Ti2Ni2Sn in P4_2/mnm, no. 136, (100) slab, slab thickness = 6.7 Å
functional: LDA
work function Φ: 4.03 eV

Ba2LaRh in P4/nmm, no. 129, (100) slab, slab thickness = 12.3 Å
functional: GGA-PBEsol
work function Φ: 2.49 eV

Ti5Ru3 in P4/mmm, (110) surface, 8.6 Å film
functional: HISS
work function Φ: 4.49 eV

CoSn4 in Ccce, (110) surface, 10.9 Å film
functional: LDA
work function Φ: 4.42 eV